Simulation summary

Calculations on a surface Co atom (bonded to 9 Co, and to Hf of the adsorbate; 0.1 Å below the adsorbate-free surface's top heavy atom) beside the adsorbed product of the step HfCl4 → HfCl3* + Cl* on bare Co(0001) (coverage 1.19 per nm²) with r2SCAN ΔSCF on r2SCAN+rVV10 geometries (remark: its lab check passed, but had no case like this; its calibration, in a metal, may not carry over; the product may have lower forms; about the mean of a spin-split line) yield a Co 2p3/2 core-level binding energy relative to E_F (calibrated against one experimental peak) of 778.53 eV.
Calculations on an O atom (bonded to 2 In and 2 Zn at 1.96 to 2.13 Å) in amorphous In-Ga-Zn oxide (In:Ga:Zn = 1:1:4) (defect-free, quenched sample 1) with LAK on r2SCAN geometries (remark: such values missed their lab check; a learned potential made the glass; the sign means little, as η is near 1) yield a C_Q (e²qQ/h) of ¹⁷O of 2.66 MHz.
Calculations on H at an interstitial site in amorphous In-Ga-Zn oxide (In:Ga:Zn = 2:1:3 at. ratio) (model 7 (162 atoms/cell)) with r²SCAN (remark: a learned potential made the glass; the activation energy is too high, to judge by measurements) yield a long-range diffusion barrier relative to the most stable site, q = +1 of 1.26 eV.
Calculations on monoclinic (P21/c) HfO2 with Ce on 6.25% of the cation sites, with the dopants filling adjacent cation planes in turn, normal to the polar phase's c axis (stress-free, Hf30Ce2O64 cell) with GGA-PBEsol yield a shortest pseudocubic lattice parameter of 5.125 Å, an intermediate pseudo-cubic cell parameter of 5.199 Å and a max(a_pc, b_pc, c_pc) of 5.298 Å.
With r²SCAN, we obtain for an O atom (bonded to 1 Ga and 3 Zn; 2.92 Å from the defect) at interstitial H (charge +1; as a hydroxyl; nearest metals Ga at 2.5 Å, Zn at 2.7 Å, Zn at 2.7 Å, In at 2.8 Å and Zn at 2.8 Å) in amorphous InGaZnO4 (cooled at 3 K/ps) (remark: not checked against measurements; a learned potential made the glass; without the cell's charged background, about 0.2 eV higher per unit of positive charge; with the core hole its sign may differ) an initial-state oxygen 1s core-electron binding energy minus its mean value in the film without defects of -0.39 eV and a change in the atom's initial-state O 1s binding energy on introducing the defect of 0.01 eV.
With ωB97X-D3(BJ), we obtain for gaseous SiClBrI⁺ (singlet, cation of: bromochloroiodosilyl radical) a R_Si–Cl of 1.958 Å, a R_Si–Br of 2.105 Å, a R_Si–I of 2.298 Å, a bromine–silicon–chlorine angle of 118 °, a bromine–silicon–iodine angle of 122 ° and a chlorine–silicon–iodine angle of 120 °.
Calculations on the gas-phase reaction SiF3(OEt) → SiHF3 + MeCHO with ωB97M(2)//PBE0-D3(BJ) (remark: not checked against measurements) yield a ΔH_rxn at 298 K of 174.0 kJ mol⁻¹.
With r2SCAN+rVV10//rev-vdW-DF2, we obtain for SiCl3F(ads) → SiCl2F(ads) + Cl(ads) on Si-terminated CoSi2(111) (remark: not checked against measurements) a reaction energy at infinite separation of the adsorbed species of -0.98 eV.
Calculations on an isolated Nb⁰–Cs⁰ atom pair (lowest-lying state found, classical elastic scattering, repulsive part of the interaction, vs. relative kinetic energy) with scalar-relativistic LDA (remark: not checked against measurements) yield a momentum-transport cross section for collisions at 100 eV of 5.71 Å², a momentum-transport cross section for collisions at 300 eV of 3.58 Å², a momentum-transport cross section for collisions at 1000 eV of 1.94 Å² and a momentum-transport cross section for collisions at 3000 eV of 1.04 Å².
Calculations on gaseous MoF2(OH) (name: difluoro(hydroxo)molybdenum) with ωB97X-D3(BJ) yield a Mo partial atomic charge (Hirshfeld) of 0.77 e, a Hirshfeld partial charge on each fluorine atom of -0.29 e, a Hirshfeld charge of the hydroxo ligand of -0.19 e, a Hirshfeld spin density on Mo of 2.73, a Hirshfeld ρ_s per F atom of 0.09 and a Hirshfeld spin population of the OH ligand of 0.09.
With r2SCAN+rVV10//rev-vdW-DF2, we obtain for the surface dissociation step NiHCl* + * → NiCl* + H* on Al/Ni-terminated NiAl(110) (remark: this method puts whole depositions too far uphill) a reaction energy at infinite separation of the adsorbed species of 0.13 eV.
Calculations on a C atom (in C6H16NSi; bonded to H, 2 C and N; one of 2 alike) of reacted SiH3(NiPr2) (split into C6H16NSi (on Al and O) and H (on Al)) on bare α-Al2O3 (0001) substrate (surface concentration Γ = 0.73 nm⁻²) with r2SCAN+rVV10 (remark: other products may be lower) yield a r(C-H) of 1.09 Å, a C–C bond length of 1.52 Å, a r(C-N) of 1.53 Å and a z coordinate relative to the highest non-hydrogen atom of the slab without adsorbate of 2.8 Å.
With GGA-PBEsol, we obtain for a periodic stack of TiO2 and SiO2 (110) layers sharing one rutile lattice (2 and 2 cation planes in turn, stress-free, space group Pma2, the ideal rutile cell's axes a ≤ b, single domain at 0 K and fixed strain) (remark: the same calculation in r2SCAN+rVV10 missed its lab check; functionals disagree on whether it's polar; the cell is polar, so this may be a frozen ferroelectric's response; undoped rutile TiO2 comes out much too soft) a secant permittivity along the layer normal between ±1 MV/cm of 24.3, an out-of-plane polarisation induced by a field of 1 MV/cm of 2.06 μC cm⁻² and a capacitive energy density with an electric field of 1 MV/cm across the layers of 1.03 J/cm³.
With r²SCAN, we obtain for a Ga atom (bonded to 4 O; to 5 O without the defect; 3.38 Å from the defect) at an O vacancy holding two H (charge 0; as two H on metals; the missing O was bonded to 2 Ga and 1 Zn; nearest metals Ga at 1.8 Å, Zn at 2.0 Å, Zn at 2.5 Å, Zn at 2.6 Å and Zn at 3.5 Å) in amorphous oxide of Ga and Zn in the atomic ratio 1:2 (remark: not checked against measurements; a learned potential made the glass; includes a lasting rearrangement of the glass; with the core hole its sign may differ) an initial-state gallium 1s core-electron binding energy minus its mean value in the film without defects of -0.08 eV and a change in the atom's initial-state Ga 1s binding energy on introducing the defect of -0.54 eV.
Calculations on Si-Si bond cleavage in Si(OH)3-SiH3 (a cluster model of silicon) by OH⁻ in aqueous solution (no further explicit waters, etchant at 1 mol/L, associative path) with LC-ωPBE-D3(BJ)/SMD//B3LYP-D4 (remark: this method missed its lab check; the change with temperature is unreliable; with so few waters the separated reactants lie too high, so the etchant seems too reactive) yield a per-bond log10 TST rate (rate in s⁻¹) for 1 M etchant at T = 80 °C of 4.4.
With RPBE, we obtain for V_Cu-mediated Au_Cu diffusion in copper (path: the lowest for long-range travel) (remark: a rival form or path lies close; the same calculation in PBEsol missed its lab check) an activation volume for migration (positive when the barrier increases with pressure) of 1.3 Å³, a biaxial strain sensitivity of the activation energy for migration, (111) plane, tension positive, signed minimum over orientations of -31 meV/%, a dE_m/dε for in-plane biaxial strain, (111) plane (ε > 0 in tension, max. over orientations) of 5 meV/%, a smallest signed change in migration barrier per unit tensile strain over all orientations, uniaxial stress along [100] of -56 meV/% and a (∂E_m/∂ε)_max over orientations, uniaxial stress along [100], tension positive of 25 meV/%.
With harmonic transition-state theory on r2SCAN+rVV10//rev-vdW-DF2, we obtain for the reaction SiBr3* → SiBr2* + Br* on Si-terminated NbSi2(10-12) (remark: the same calculation in rev-vdW-DF2 missed its lab check on barriers; no saddle was found on the path) a base-10 logarithm of the forward reaction rate constant in s⁻¹ at 200 °C of 11.9, a base-10 logarithm of the forward reaction rate constant in s⁻¹ at 300 °C of 12.2, a base-10 logarithm of the forward reaction rate constant in s⁻¹ at 400 °C of 12.4 and a log10 of the backward rate constant in site⁻¹ s⁻¹ at 300 °C and unit coverages of 7.4.
With r²SCAN, we obtain for near-interfacial V_O defect with one N atom added, a-HfO2 on a-In2O3 (1.3 angstroms inside the In2O3 (amorphous) from interface 1) (remark: one site in one model; one charge is only metastable; the glass itself may hold the carrier; the same calculation in HSE06 missed its lab check) an ε(0/-1) − E_VBM, a-In2O3 of 1.36 eV.
Calculations on tetrakis(dimethylamido)hafnium adsorbed on a full inhibitor layer of bis(dimethylamino)dimethylsilane (bound by SiMe2(NMe2)2 + H* → SiC4H12N* + C2H7N; 2.3 per nm²) on m-ZrO2(-111) hydroxylated with 4.5 bridging OH nm⁻² (1.33 nm² periodic slab model) with ωB97M-V//r2SCAN+rVV10 (remark: not checked against measurements; the reference layer relaxed to a lower form) yield a ΔE_ads for the molecularly adsorbed state (negative = stable) of -0.67 eV.
With r2SCAN+rVV10 on rescaled r2SCAN geometries, we obtain for the bound N–vacancy pair, with the vacancy on the Ti site, in orthorhombic titanium disilicide (#70) (remark: not checked against measurements) a log10 of the vacancy-to-host-atom ratio at which half of the nitrogen is trapped at 100 °C of -10.3, a log10 of the vacancy-to-host-atom ratio at which half of the nitrogen is trapped at 400 °C of -6.0 and a log10 of the vacancy-to-host-atom ratio at which half of the nitrogen is trapped at 800 °C of -4.0.
Calculations on N at an interstitial site (N_i) in monoclinic CuAl (#12) (angle between the a and c axes of 125°) with LAK + defect scattering theory (remark: not checked against measurements) yield an isotropic average of the dilute-limit defect resistivity per at.% of 17.3 μΩ cm per at.%.
With optB88-vdW//r2SCAN+rVV10, we obtain for the reaction Ru(PhEt)(Et-chd) → Ru(PhEt)* + Et-chd* (Ru(PhEt)(Et-chd) = (1-ethyl-1,4-cyclohexadiene)(ethylbenzene)ruthenium) at a full inhibitor layer of trimethoxy(propyl)silane (bound by Si(nPr)(OMe)3 → SiC6H15O3* + ½ H2; 1.9 per nm²) on bare Ru(0001) (1.57 nm² cell) (remark: not checked against measurements; a spectator ligand has slipped on or left its metal; the inhibitors move aside, over an unknown barrier) a reaction energy with the products still adsorbed, referenced to the separated reactants of -0.18 eV.
With LAK + Boltzmann transport with a constant mean free path, we obtain for CsCl-type MgRh (Pm-3m) (r2SCAN structure) (remark: not checked against measurements) an orbital MR (B ⊥ I, Bλ = 100 T nm, three-axis average) of 0.35 %, an orbital MR (B ⊥ I, Bλ = 1000 T nm, three-axis average) of 17 %, an orbital magnetoresistance with field parallel to current (average of three axes, B times mean free path = 100 T nm) of 0.060 % and an orbital magnetoresistance with field parallel to current (average of three axes, B times mean free path = 1000 T nm) of 2.1 %.
Calculations on the aqueous cleavage of the Si-O bond of Si(CH3)3-OCH2CH3 by water (3 further explicit waters, in pure water, direct path with no adduct) with r2SCAN-D4/SMD//B3LYP-D4 (remark: this method missed its lab check) yield a Gibbs free energy of activation ΔG‡ at 25 °C for the greatest climb from the reactants or any previously reached minimum of 133.3 kJ mol⁻¹ and a log10 of the per-bond transition state theory rate in s⁻¹ at 25 °C in pure H2O of -10.6.